{"compound": "UTcC2 (001)", "space_group": "Pnma", "system": "5.5 Å slab", "method": "r2SCAN+D3(BJ)", "average DOS within approximately ±0.2 eV of the Fermi level [states/eV per atom]": 1.128}